[GGA-PBEsol] Al4As5Ga2P (space group #8), neutral aluminum vacancy (site 4 of 4), 36-atom simulation cell, with respect to the elemental phases: E_form = 3.85 eV
[PET-MAD-S 1.6 (machine-learned potential)] intermetallic BiPd (space group #194), (10-10) facet, thickness t = 3.7 Å: surface energy = 0.59 J/m2
[GGA-PBEsol] tungsten molybdenum carbide WMo3C4 (space group #187), substitutional oxygen on the carbon site (next to 6 Mo), on 1 of 12 sublattice sites: energy of substitution = -2.29 eV
[GGA-PBEsol] Ba2Ca4LiN2Na (space group #38): atomic volume = 32.4 A^3/atom